Relaxed structures from a DFT study of an extra O atom in amorphous Ni50Zr50

They can include metastable forms, forms that only their symmetry keeps from distorting, and reference structures, such as a clean host or a free molecule. Many lattices were held, and may come from another functional. Learned potentials proposed many of the starting structures, and made any amorphous part.

A cell of the glass with one added O atom (50 Ni, 1 O and 50 Zr atoms), relaxed in r2SCAN:
101
Lattice="11.9849 -0.23 0.2369 -0.2287 11.6437 0.0938 0.2363 0.0913 11.8712" pbc="T T T"
Zr 9.183 3.321 0.42
Zr 1.889 6.598 0.455
Zr 4.448 8.512 0.479
Zr 11.343 8.596 0.479
Zr 5.321 5.597 0.57
Ni 7.667 6.753 0.615
Ni 11.527 5.462 0.671
Zr 5.787 2.683 0.943
Zr 5.44 11.376 0.942
Ni 1.723 9.176 0.962
Ni 8.115 0.415 1.091
Zr 7.677 9.061 1.602
Zr 0.818 -0.002 1.672
Ni 3.372 0.967 1.846
Ni 7.441 4.691 1.808
Zr 1.123 3.487 1.854
Ni 3.412 5.423 2.145
Zr 9.716 6.52 2.114
Ni 10.039 10.455 2.289
Zr 10.293 1.458 2.437
Ni 10.763 4.148 2.529
Ni 3.683 3.102 2.729
Ni 7.502 2.049 2.846
Ni 0.524 6.011 2.837
Zr 3.148 10.177 2.834
Ni 2.48 7.59 2.977
O 0.265 1.695 3.183
Zr 5.149 7.374 3.3
Ni 5.669 9.932 3.328
Zr 0.078 8.737 3.351
Zr 5.26 0.984 3.64
Ni 7.676 6.437 3.626
Zr 5.699 4.307 3.742
Ni 9.358 8.572 3.676
Zr 8.709 3.952 3.904
Zr 7.933 11.148 3.867
Zr 2.121 1.504 4.325
Zr 2.64 5.013 4.457
Ni 1.362 10.557 4.551
Zr 10.507 6.123 4.942
Ni 7.15 8.456 4.857
Ni 9.422 1.627 4.952
Zr 11.609 3.167 5.021
Zr 11.004 11.344 5.002
Ni 0.93 6.819 5.193
Ni 4.216 2.677 5.293
Ni 3.585 11.262 5.45
Zr 2.902 8.516 5.513
Ni 5.267 6.772 5.676
Zr 7.011 2.004 5.792
Ni 0.009 8.982 6.113
Zr 9.424 8.748 6.228
Zr 7.702 5.868 6.308
Zr 5.892 10.244 6.256
Ni 9.511 3.838 6.415
Ni 8.407 11.241 6.38
Ni 0.221 1.484 6.51
Ni 2.751 6.118 6.778
Zr 4.835 4.489 6.916
Zr 1.842 3.407 7.095
Zr 1.429 10.97 7.092
Ni 7.042 8.19 7.521
Zr 4.393 1.255 7.56
Ni 10.697 10.795 7.59
Zr 9.695 1.465 7.674
Ni 3.641 10.047 7.723
Zr 11.735 5.959 7.842
Ni 7.083 3.222 7.898
Ni 1.659 8.099 7.85
Ni 6.965 0.601 8.012
Zr 4.611 7.66 8.017
Ni 11.429 3.316 8.195
Ni 9.133 7.157 8.489
Ni 6.57 5.716 8.602
Zr 8.358 10.155 8.803
Zr 8.981 4.3 8.95
Zr 0.542 1.122 9.171
Ni 3.028 2.903 9.234
Zr 11.339 8.925 9.188
Zr 2.613 5.616 9.259
Ni 2.965 0.099 9.397
Zr 5.305 10.481 9.651
Zr 5.42 3.758 9.879
Ni 0.556 7.007 10.102
Zr 2.399 9.146 10.069
Ni 10.289 2.146 10.178
Zr 7.037 7.657 10.241
Zr 7.649 1.436 10.333
Ni 4.974 1.217 10.412
Ni 4.483 6.896 10.44
Zr 0.367 4.054 10.491
Zr 9.999 6.3 10.811
Ni 9.267 8.725 11.046
Ni 7.564 4.694 11.109
Ni 0.782 11.015 11.079
Ni 7.373 10.352 11.246
Zr 2.786 1.854 11.525
Zr 10.013 11.345 11.514
Ni 3.295 4.409 11.59
Ni 3.336 10.958 11.825
Ni 12.028 1.575 11.96

A cell of the glass after its guest was taken out (50 Ni and 50 Zr atoms), relaxed in r2SCAN:
100
Lattice="11.9849 -0.23 0.2369 -0.2287 11.6437 0.0938 0.2363 0.0913 11.8712" pbc="T T T"
Zr 1.936 6.647 0.43
Zr 9.044 3.187 0.517
Zr 5.336 5.646 0.533
Zr 4.481 8.543 0.481
Zr 11.328 8.541 0.452
Ni 7.678 6.761 0.613
Ni 11.578 5.549 0.661
Ni 1.731 9.188 0.945
Zr 5.545 2.753 0.988
Zr 5.503 11.416 0.972
Ni 8.221 0.371 1.114
Zr 7.712 9.057 1.639
Zr 1.256 3.691 1.726
Zr 0.558 11.516 1.737
Ni 3.306 0.997 1.846
Ni 7.401 4.721 1.851
Ni 3.474 5.42 2.127
Zr 9.702 6.471 2.117
Ni 10.026 10.467 2.268
Ni 10.82 4.11 2.446
Zr 10.509 1.471 2.49
Ni 7.411 2.129 2.678
Ni 3.638 3.114 2.844
Zr 3.175 10.193 2.826
Ni 0.527 6.014 2.861
Ni 2.542 7.596 2.945
Zr 5.191 7.393 3.309
Zr 0.144 8.687 3.318
Ni 5.695 9.971 3.324
Zr 5.214 1.007 3.684
Ni 7.743 6.4 3.723
Ni 9.424 8.597 3.683
Zr 5.746 4.324 3.803
Zr 7.914 11.294 3.82
Zr 8.794 3.851 3.876
Zr 2.028 1.512 4.263
Zr 2.724 5.109 4.481
Ni 1.347 10.575 4.529
Ni 7.161 8.491 4.774
Zr 10.474 6.205 4.948
Zr 11.738 3.409 5.003
Zr 10.921 11.152 5.026
Ni 9.656 1.644 5.058
Ni 0.927 6.804 5.207
Ni 4.163 2.672 5.326
Zr 2.898 8.557 5.507
Ni 3.534 11.3 5.467
Ni 5.327 6.773 5.684
Zr 7.092 2.019 5.785
Ni -0.036 8.97 6.087
Zr 5.895 10.229 6.225
Zr 7.735 5.74 6.324
Zr 9.318 8.707 6.265
Ni 0.139 1.491 6.366
Ni 9.639 3.856 6.439
Ni 8.421 11.259 6.351
Ni 2.732 6.122 6.804
Zr 4.842 4.488 6.926
Zr 1.851 3.346 7.085
Zr 1.398 10.981 7.098
Ni 7.011 8.11 7.478
Zr 4.447 1.258 7.577
Ni 10.68 10.775 7.617
Zr 9.697 1.44 7.727
Ni 3.642 10.079 7.717
Zr 11.711 5.922 7.835
Ni 1.627 8.117 7.824
Ni 7.002 0.577 7.978
Ni 7.034 3.148 7.962
Zr 4.582 7.67 8.004
Ni 11.449 3.291 8.228
Ni 9.108 7.099 8.487
Ni 6.583 5.698 8.601
Zr 8.312 10.149 8.789
Zr 8.955 4.244 8.993
Zr 0.502 1.106 9.151
Ni 3.01 2.888 9.242
Zr 11.298 8.882 9.168
Zr 2.584 5.602 9.253
Ni 2.968 0.12 9.392
Zr 5.288 10.503 9.676
Zr 5.4 3.761 9.881
Zr 2.39 9.157 10.043
Ni 0.542 7.001 10.078
Ni 10.268 2.145 10.218
Zr 7.036 7.658 10.219
Zr 7.583 1.434 10.332
Ni 4.456 6.931 10.43
Ni 4.938 1.247 10.501
Zr 0.3 4.053 10.504
Zr 9.974 6.247 10.824
Ni 7.544 4.679 11.138
Ni 9.258 8.691 11.054
Ni 0.774 10.993 11.051
Ni 7.379 10.343 11.259
Zr 2.674 1.803 11.509
Ni 3.29 4.411 11.55
Zr 10.009 11.312 11.474
Ni 3.364 10.964 11.83
Ni 11.994 1.556 11.999

A cell of the glass after its guest was taken out (50 Ni and 50 Zr atoms), relaxed in r2SCAN:
100
Lattice="11.9849 -0.23 0.2369 -0.2287 11.6437 0.0938 0.2363 0.0913 11.8712" pbc="T T T"
Zr 1.938 6.641 0.43
Zr 11.33 8.532 0.444
Zr 9.045 3.183 0.532
Zr 5.338 5.657 0.514
Zr 4.485 8.551 0.482
Ni 7.678 6.766 0.613
Ni 11.575 5.534 0.665
Ni 1.733 9.185 0.94
Zr 5.496 2.774 0.995
Zr 5.518 11.426 0.977
Ni 8.244 0.359 1.112
Zr 1.263 3.693 1.726
Zr 7.721 9.057 1.65
Zr 0.55 11.5 1.737
Ni 3.299 1.002 1.843
Ni 7.392 4.731 1.857
Ni 3.487 5.407 2.12
Zr 9.702 6.461 2.119
Ni 10.027 10.471 2.264
Zr 10.534 1.479 2.507
Ni 10.824 4.111 2.469
Ni 7.391 2.137 2.638
Zr 3.182 10.197 2.82
Ni 3.626 3.112 2.869
Ni 0.535 6.013 2.865
Ni 2.562 7.597 2.931
Zr 5.204 7.392 3.3
Zr 0.164 8.668 3.309
Ni 5.7 9.977 3.325
Zr 5.208 1.011 3.689
Ni 7.753 6.402 3.729
Ni 9.448 8.602 3.681
Zr 5.743 4.333 3.808
Zr 7.911 11.321 3.812
Zr 8.788 3.838 3.882
Zr 2.019 1.506 4.266
Zr 2.733 5.127 4.483
Ni 1.351 10.569 4.523
Ni 7.167 8.495 4.763
Zr 11.746 3.432 5.022
Zr 10.466 6.216 4.956
Zr 10.92 11.135 5.015
Ni 9.677 1.65 5.067
Ni 0.924 6.806 5.216
Ni 4.163 2.674 5.333
Zr 2.904 8.558 5.499
Ni 3.533 11.295 5.464
Ni 5.325 6.776 5.681
Zr 7.093 2.023 5.783
Ni -0.048 8.969 6.076
Zr 5.901 10.232 6.224
Zr 7.731 5.738 6.327
Zr 9.298 8.716 6.264
Ni 8.423 11.269 6.346
Ni 0.135 1.487 6.354
Ni 9.641 3.868 6.445
Ni 2.718 6.116 6.814
Zr 4.837 4.493 6.931
Zr 1.857 3.334 7.092
Zr 1.397 10.978 7.092
Ni 7.003 8.109 7.478
Zr 4.452 1.258 7.578
Ni 10.679 10.775 7.61
Zr 9.693 1.444 7.73
Ni 3.643 10.085 7.716
Zr 11.713 5.907 7.84
Ni 1.617 8.115 7.811
Ni 7.004 0.583 7.978
Ni 7.035 3.151 7.958
Zr 4.571 7.677 8
Ni 11.451 3.283 8.226
Ni 9.106 7.096 8.48
Ni 6.566 5.7 8.602
Zr 8.311 10.161 8.791
Zr 8.949 4.242 9
Zr 0.492 1.096 9.141
Ni 3.015 2.885 9.247
Zr 11.287 8.874 9.155
Zr 2.59 5.598 9.261
Ni 2.968 0.121 9.391
Zr 5.287 10.509 9.683
Zr 5.407 3.752 9.878
Zr 2.384 9.155 10.037
Ni 0.539 6.993 10.077
Ni 10.266 2.144 10.222
Zr 7.038 7.663 10.211
Zr 7.586 1.438 10.34
Ni 4.455 6.952 10.424
Ni 4.937 1.25 10.518
Zr 0.294 4.048 10.501
Zr 9.969 6.244 10.826
Ni 0.774 10.986 11.048
Ni 7.548 4.673 11.149
Ni 9.257 8.69 11.057
Ni 7.38 10.339 11.263
Zr 2.65 1.789 11.502
Zr 10.014 11.301 11.463
Ni 3.289 4.396 11.551
Ni 3.368 10.964 11.831
Ni 11.987 1.545 12.001

A cell of the glass with one added O atom (50 Ni, 1 O and 50 Zr atoms), relaxed in r2SCAN:
101
Lattice="11.9849 -0.23 0.2369 -0.2287 11.6437 0.0938 0.2363 0.0913 11.8712" pbc="T T T"
Zr 4.705 8.425 0.349
Ni 11.767 1.388 0.355
Ni 7.773 6.763 0.534
Zr 2.181 6.366 0.566
Zr 11.393 8.396 0.585
Zr 8.739 3.474 0.724
Ni 8.227 0.69 1.037
Zr 5.43 2.678 0.969
Ni 11.627 5.591 0.966
Ni 1.888 8.929 0.997
Zr 5.507 11.328 0.974
Zr 7.966 9.198 1.417
Zr 1.207 3.579 1.79
Ni 3.239 0.711 1.917
Ni 4.123 5.086 1.852
Zr 0.566 11.3 1.866
Ni 7.208 4.886 2.186
Ni 9.86 10.931 2.189
Zr 9.457 6.445 2.486
Ni 10.606 4.194 2.688
Zr 10.575 1.704 2.774
Ni 7.288 2.302 2.826
Ni 3.46 2.915 2.808
Zr 5.71 7.115 2.814
Ni 3.047 7.234 2.892
Zr 3.408 9.863 2.875
Ni 0.413 5.775 3.13
Ni 10.179 8.862 3.113
Ni 6.01 9.74 3.228
Zr 0.583 8.245 3.301
Zr 8.055 -0.01 3.595
Zr 5.032 0.891 3.683
Zr 5.569 4.077 3.886
Zr 1.701 1.526 4.325
Ni 7.523 6.209 4.294
Zr 2.568 4.93 4.373
Ni 1.33 10.48 4.398
Zr 8.687 3.852 4.479
Zr 8.162 8.756 4.75
Zr 10.793 10.663 5.084
Ni 9.767 1.501 5.207
Ni 4.634 6.204 5.201
Ni 3.931 2.484 5.334
Zr 11.571 3.72 5.31
Ni 5.82 8.099 5.287
Ni 0.822 6.576 5.461
Zr 2.881 8.458 5.536
Ni 3.347 11.323 5.489
Zr 10.344 6.774 5.551
Zr 6.883 1.771 5.889
Ni 0.089 8.896 6.202
Zr 5.734 10.434 6.178
Ni 8.385 11.139 6.326
Ni 11.937 1.313 6.59
Zr 7.476 6.111 6.788
Zr 4.714 4.324 6.878
Ni 2.66 5.957 6.856
Ni 9.663 8.882 6.936
Zr 1.331 11.039 7.029
Ni 9.635 4.577 7.054
Zr 1.716 3.321 7.179
Ni 7.219 8.662 7.407
Zr 4.214 1.121 7.578
Ni 7.23 3.474 7.652
Ni 3.522 9.959 7.714
Ni 10.727 10.961 7.718
Zr 9.536 1.743 7.78
Zr 4.75 7.607 7.763
Ni 1.714 7.994 7.891
Ni 6.882 0.704 8.158
Zr 11.83 5.839 8.158
Ni 11.332 3.324 8.52
Ni 9.423 7.022 8.509
Zr 8.496 10.346 8.809
Ni 5.984 5.538 8.893
Zr 0.432 1.103 9.175
Zr 11.454 8.938 9.222
Ni 2.869 2.73 9.315
Zr 2.86 5.459 9.351
Zr 8.514 4.409 9.513
Ni 2.625 11.573 9.528
Zr 5.327 10.363 9.568
Zr 5.368 3.26 9.669
Zr 7.261 7.684 9.917
Zr 2.497 8.961 10.108
Ni 0.734 6.888 10.299
Ni 4.604 7.15 10.251
Ni 4.903 0.966 10.458
Zr 7.667 1.393 10.503
Ni 10.176 2.239 10.491
Zr 0.348 4.003 10.731
Ni 9.395 8.743 10.925
Zr 10.179 6.274 10.999
Ni 0.791 10.904 11.124
O 7.14 3.48 11.156
Ni 7.424 10.374 11.175
Zr 10.123 11.308 11.483
Zr 2.635 1.609 11.595
Ni 3.461 4.074 11.592
Zr 6.067 5.467 11.728
Ni 3.392 10.783 11.877

A cell of the glass after its guest was taken out (50 Ni and 50 Zr atoms), relaxed in r2SCAN:
100
Lattice="11.9849 -0.23 0.2369 -0.2287 11.6437 0.0938 0.2363 0.0913 11.8712" pbc="T T T"
Zr 4.704 8.446 0.346
Ni 11.712 1.392 0.382
Ni 7.765 6.7 0.465
Zr 2.156 6.374 0.593
Zr 11.381 8.375 0.587
Zr 8.943 3.474 0.845
Ni 8.285 0.762 1.008
Zr 5.425 2.731 0.98
Ni 11.586 5.536 0.982
Ni 1.873 8.939 0.992
Zr 5.527 11.357 0.981
Zr 7.957 9.168 1.388
Zr 1.222 3.565 1.785
Ni 3.216 0.701 1.933
Ni 4.107 5.089 1.885
Zr 0.554 11.285 1.869
Ni 7.116 4.838 2.048
Ni 9.858 10.928 2.167
Zr 9.404 6.414 2.446
Ni 7.291 2.319 2.8
Ni 3.47 2.902 2.822
Ni 10.681 4.232 2.838
Zr 5.674 7.118 2.805
Zr 10.634 1.692 2.87
Ni 3.006 7.237 2.93
Zr 3.412 9.863 2.868
Ni 0.523 5.796 3.093
Ni 10.153 8.841 3.087
Ni 6.017 9.745 3.199
Zr 0.564 8.267 3.299
Zr 8.06 -0.006 3.558
Zr 5.037 0.9 3.685
Zr 5.594 4.087 3.898
Zr 1.687 1.534 4.342
Ni 7.502 6.18 4.252
Zr 2.593 4.903 4.394
Ni 1.337 10.492 4.39
Zr 8.699 3.849 4.49
Zr 8.148 8.745 4.723
Zr 10.79 10.642 5.071
Ni 9.768 1.488 5.239
Ni 4.636 6.198 5.213
Ni 3.942 2.484 5.346
Ni 5.806 8.106 5.268
Zr 11.579 3.758 5.389
Ni 0.832 6.585 5.442
Zr 10.339 6.763 5.514
Zr 2.879 8.467 5.529
Ni 3.347 11.328 5.485
Zr 6.892 1.781 5.891
Ni 0.086 8.894 6.196
Zr 5.742 10.436 6.18
Ni 8.382 11.133 6.305
Ni 11.938 1.311 6.594
Zr 7.473 6.095 6.771
Zr 4.713 4.314 6.899
Ni 2.656 5.956 6.869
Ni 9.663 8.872 6.91
Zr 1.33 11.037 7.032
Ni 9.622 4.608 7.085
Zr 1.726 3.314 7.2
Ni 7.221 8.649 7.387
Zr 4.211 1.111 7.575
Ni 7.234 3.461 7.705
Zr 4.756 7.595 7.742
Ni 3.529 9.964 7.707
Ni 10.72 10.958 7.707
Zr 9.542 1.759 7.786
Ni 1.726 8.011 7.885
Ni 6.881 0.705 8.139
Zr 11.851 5.863 8.14
Ni 11.329 3.343 8.529
Ni 9.422 7.032 8.485
Zr 8.492 10.342 8.784
Ni 6.011 5.513 8.919
Zr 0.427 1.109 9.179
Zr 11.464 8.952 9.227
Ni 2.856 2.735 9.34
Zr 2.862 5.467 9.376
Zr 8.541 4.409 9.54
Ni 2.625 11.58 9.533
Zr 5.376 3.214 9.636
Zr 5.326 10.362 9.555
Zr 7.263 7.675 9.905
Zr 2.499 8.974 10.111
Ni 4.597 7.205 10.214
Ni 0.736 6.894 10.312
Ni 4.909 0.953 10.488
Zr 7.672 1.38 10.495
Ni 10.151 2.246 10.51
Zr 0.355 3.995 10.729
Zr 10.21 6.291 10.949
Ni 9.383 8.737 10.899
Ni 0.784 10.899 11.122
Ni 7.426 10.386 11.168
Zr 10.13 11.283 11.466
Zr 2.622 1.59 11.605
Ni 3.403 4.068 11.608
Zr 5.918 5.501 11.695
Ni 3.397 10.786 11.893

A cell of the glass after its guest was taken out (50 Ni and 50 Zr atoms), relaxed in r2SCAN:
100
Lattice="11.9849 -0.23 0.2369 -0.2287 11.6437 0.0938 0.2363 0.0913 11.8712" pbc="T T T"
Ni 11.685 1.358 0.31
Zr 4.652 8.649 0.347
Zr 2.011 6.546 0.487
Zr 11.355 8.443 0.539
Ni 7.517 6.888 0.583
Zr 9.087 3.373 0.767
Ni 8.392 0.691 0.893
Ni 11.517 5.622 0.876
Zr 5.444 2.86 0.975
Ni 1.827 9.094 0.975
Zr 5.636 11.48 0.989
Zr 7.929 9.261 1.471
Zr 1.267 3.682 1.754
Ni 3.328 0.831 1.864
Ni 7.181 4.891 1.895
Zr 0.58 11.357 1.852
Ni 3.797 5.163 1.954
Ni 9.984 10.989 1.998
Zr 9.436 6.556 2.358
Ni 7.313 2.302 2.602
Zr 10.757 1.708 2.816
Ni 10.774 4.33 2.751
Zr 5.553 7.261 2.845
Ni 2.923 7.431 2.779
Ni 3.52 2.958 2.867
Zr 3.382 10.074 2.861
Ni 0.589 5.941 3.018
Ni 10.061 9.001 3.154
Zr 0.466 8.392 3.316
Ni 5.989 9.879 3.297
Zr 8.155 0.009 3.538
Zr 5.153 1.001 3.711
Zr 5.632 4.224 3.826
Zr 8.723 3.918 4.092
Ni 7.571 6.309 4.108
Zr 1.845 1.496 4.311
Zr 2.657 5.045 4.404
Ni 1.305 10.491 4.468
Zr 8.436 8.764 5.136
Zr 10.826 10.926 5.145
Ni 9.783 1.748 5.203
Zr 11.72 3.712 5.239
Ni 5.977 8.163 5.209
Ni 4.038 2.567 5.339
Ni 4.719 6.273 5.257
Ni 0.856 6.747 5.422
Zr 2.955 8.492 5.409
Zr 10.345 6.52 5.492
Ni 3.401 11.332 5.46
Zr 7.053 2.035 5.841
Zr 5.862 10.476 6.145
Ni 8.393 11.338 6.259
Ni 11.64 8.655 6.502
Ni 12.039 1.298 6.569
Ni 9.508 4.019 6.629
Zr 7.447 5.87 6.599
Zr 4.764 4.338 6.942
Ni 2.641 5.967 6.85
Zr 1.841 3.3 7.145
Zr 1.371 10.911 7.067
Ni 7.143 8.357 7.426
Zr 4.367 1.169 7.564
Zr 4.709 7.616 7.675
Ni 1.67 8.097 7.739
Ni 3.612 10.018 7.672
Zr 9.656 1.518 7.798
Ni 10.804 10.897 7.792
Ni 7.144 3.249 7.947
Ni 9.436 7.274 7.962
Ni 7.029 0.621 8.053
Zr 11.897 5.801 8.087
Ni 11.438 3.262 8.363
Zr 8.537 10.102 8.524
Ni 6.068 5.578 8.944
Zr 0.551 1.105 9.149
Zr 8.97 4.385 9.108
Zr 11.408 8.8 9.221
Ni 2.924 2.782 9.303
Zr 2.903 5.536 9.362
Zr 5.396 10.392 9.531
Ni 2.766 11.656 9.522
Zr 5.41 3.344 9.803
Zr 7.26 7.624 9.926
Zr 2.454 9.071 10.037
Ni 4.573 7.442 10.148
Ni 0.664 6.902 10.198
Zr 7.731 1.483 10.407
Ni 10.27 2.211 10.378
Ni 4.989 1.021 10.555
Zr 0.361 4.066 10.634
Zr 10.02 6.262 10.984
Ni 9.315 8.729 10.987
Ni 7.477 10.455 11.094
Ni 0.824 10.934 11.099
Ni 7.558 4.674 11.171
Zr 10.124 11.253 11.219
Zr 2.596 1.653 11.571
Ni 3.315 4.134 11.574
Zr 5.451 5.783 11.827
Ni 3.425 10.893 11.873

A cell of the glass after its guest was taken out (50 Ni and 50 Zr atoms), relaxed in r2SCAN:
100
Lattice="11.9849 -0.23 0.2369 -0.2287 11.6437 0.0938 0.2363 0.0913 11.8712" pbc="T T T"
Zr 2.028 6.55 0.395
Zr 11.525 8.427 0.357
Zr 4.634 8.603 0.427
Zr 9.132 3.341 0.674
Ni 11.592 5.459 0.734
Ni 7.384 6.928 0.796
Ni 1.846 9.122 0.917
Zr 5.47 2.868 0.978
Zr 5.599 11.466 0.981
Ni 8.375 0.501 1.105
Zr 1.238 3.647 1.688
Ni 3.299 0.89 1.809
Zr 0.544 11.398 1.756
Ni 7.267 4.869 1.93
Ni 3.643 5.205 1.948
Zr 7.755 9.141 1.919
Zr 9.646 6.503 2.093
Ni 10 10.564 2.234
Zr 10.643 1.591 2.639
Ni 7.346 2.274 2.583
Ni 10.83 4.237 2.703
Ni 3.533 2.987 2.843
Ni 2.818 7.468 2.773
Zr 3.301 10.124 2.814
Ni 0.615 5.971 2.873
Zr 5.418 7.195 3.045
Zr 0.437 8.496 3.254
Ni 5.78 9.898 3.49
Ni 9.857 8.635 3.633
Zr 8.094 -0.029 3.678
Zr 5.144 0.996 3.677
Zr 5.65 4.241 3.821
Ni 7.937 6.753 3.904
Zr 8.717 4.001 3.999
Zr 1.878 1.462 4.261
Zr 2.677 5.038 4.409
Ni 1.342 10.501 4.472
Zr 10.845 11.021 4.98
Ni 9.718 1.786 5.114
Zr 11.712 3.579 5.174
Zr 10.395 6.415 5.208
Ni 4.058 2.588 5.313
Ni 0.902 6.756 5.269
Ni 6.243 8.189 5.295
Ni 4.704 6.357 5.36
Zr 2.982 8.516 5.401
Ni 3.457 11.305 5.443
Zr 7.006 2.083 5.784
Zr 8.752 8.87 5.89
Ni 11.634 8.655 6.234
Zr 5.905 10.469 6.269
Zr 7.413 5.92 6.419
Ni 8.385 11.435 6.36
Ni 12.044 1.242 6.539
Ni 9.57 4.174 6.579
Ni 2.626 6.011 6.837
Zr 4.739 4.383 6.945
Zr 1.336 10.866 7.039
Zr 1.831 3.251 7.137
Zr 4.353 1.18 7.55
Ni 1.557 8.135 7.637
Ni 10.636 10.797 7.577
Zr 9.632 1.6 7.723
Zr 4.747 7.672 7.709
Ni 7.172 8.357 7.731
Ni 3.63 10.044 7.663
Ni 7.148 3.37 7.839
Zr 11.888 5.782 7.943
Ni 9.434 6.92 7.913
Ni 6.95 0.782 8.1
Ni 11.434 3.242 8.274
Zr 8.378 10.386 8.84
Ni 6.183 5.674 8.901
Zr 11.2 8.754 9.014
Zr 0.424 0.995 9.086
Zr 8.954 4.391 9.085
Ni 3.005 2.829 9.264
Zr 2.91 5.56 9.319
Ni 2.964 0.017 9.371
Zr 5.353 10.419 9.647
Zr 5.504 3.43 9.778
Zr 2.413 9.049 9.935
Ni 0.634 6.907 10.07
Ni 4.61 7.417 10.191
Zr 7.325 7.693 10.151
Ni 10.285 2.159 10.293
Ni 5.006 1.092 10.502
Zr 7.755 1.462 10.456
Zr 0.378 4.034 10.495
Zr 10.031 6.298 10.891
Ni 0.832 10.953 11.042
Ni 7.608 4.733 11.188
Ni 7.475 10.389 11.333
Zr 2.616 1.641 11.47
Ni 3.34 4.135 11.535
Zr 10.111 11.229 11.491
Ni 9.311 8.66 11.562
Ni 3.441 10.89 11.797
Zr 5.455 5.764 11.904
Ni 11.989 1.523 12.041

A cell of the glass with one added O atom (50 Ni, 1 O and 50 Zr atoms), relaxed in r2SCAN:
101
Lattice="12.0361 0.1053 0.2269 0.1052 11.8228 0.0695 0.2284 0.0702 11.6296" pbc="T T T"
Zr 5.254 3.61 0.189
Ni 2.66 4.414 0.309
Ni 2.976 8.094 0.599
Zr 10.179 11.14 0.625
Zr 0.096 1.623 0.855
Ni 9.761 6.536 0.954
Ni 4.689 5.99 1.122
Ni 9.415 1.961 1.242
Zr 11.958 8.194 1.203
Zr 11.997 4.936 1.308
Ni 6.913 10.656 1.353
Ni 0.445 10.834 1.389
Zr 7.264 5.83 1.658
Zr 8.32 8.666 1.712
Ni 4.488 10.187 1.747
Ni 9.585 4.28 1.755
Ni 7.125 2.856 1.873
Ni 2.577 0.296 2.025
Zr 5.06 0.939 2.1
Zr 2.413 2.999 2.428
Zr 2.485 6.219 2.417
Zr 2.134 9.36 2.664
Zr 8.082 0.436 2.926
Ni 10.617 0.574 2.9
Zr 5.177 8.009 3.065
Ni 11.295 2.926 3.38
Zr 5.229 4.272 3.389
Ni 0.4 7.541 3.484
O 9.329 8.544 3.52
Ni 0.41 4.919 3.565
Ni 6.297 10.271 3.649
Zr 10.124 6.498 3.651
Zr 0.904 0.376 3.82
Zr 10.827 9.947 3.872
Zr 8.514 3.698 3.976
Ni 7.287 6.132 4.178
Ni 6.624 2.016 4.471
Ni 2.909 4.798 4.527
Zr 3.881 10.657 4.589
Ni 3.132 7.645 4.709
Zr 3.817 1.908 4.917
Zr 7.912 8.613 5.104
Ni 1.04 9.286 5.083
Zr 0.988 3.051 5.275
Zr 10.037 1.352 5.36
Zr 0.872 6.311 5.63
Ni 10.646 4.174 5.695
Ni 6.343 4.235 5.783
Zr 5.37 6.569 5.77
Zr 6.803 11.533 5.81
Ni 10.743 8.157 5.85
Ni 5.368 9.153 6.127
Ni 9.401 10.569 6.092
Ni 2.028 11.697 6.181
Zr 8.676 5.723 6.469
Ni 8.269 2.858 6.608
Zr 2.645 9.146 7.038
Ni 4.364 11.648 7.049
Zr 3.507 4.474 7.05
Zr 11.763 10.85 7.08
Zr 5.753 2.127 7.198
Ni 11.801 1.698 7.26
Ni 0.645 4.135 7.508
Ni 7.444 9.79 7.608
Ni 10.947 6.061 7.684
Ni 12.234 8.272 7.668
Zr 2.492 1.691 7.779
Ni 4.044 7.117 7.833
Zr 8.957 0.43 8.094
Zr 9.701 8.553 8.158
Zr 10.18 3.47 8.358
Zr 6.446 4.527 8.593
Zr 1.583 6.5 8.575
Zr 6.683 7.529 8.588
Ni 2.433 11.081 8.807
Ni 6.622 11.864 8.782
Zr 4.94 9.952 8.858
Ni 8.687 5.879 9.045
Ni 7.569 2.369 9.222
Ni 3.911 3.572 9.511
Zr 12.15 0.855 9.702
Zr 0.546 9.317 9.742
Ni 10.428 10.775 9.713
Ni 3 8.563 9.796
Zr 4.615 1.23 10.002
Zr 1.347 3.752 9.962
Zr 4.082 6.144 10.264
Zr 10.925 6.247 10.282
Zr 7.965 10.019 10.318
Ni 9.784 1.479 10.431
Ni 6.625 5.88 10.759
Ni 8.323 7.466 10.882
Ni 11.072 3.419 11.094
Zr 8.602 4.007 11.126
Ni 1.596 6.596 11.129
Ni 10.243 8.749 11.187
Ni 5.602 11.067 11.243
Zr 7.508 1.046 11.447
Ni 2.844 2.01 11.549
Zr 2.849 10.873 11.45
Zr 5.718 8.4 11.655
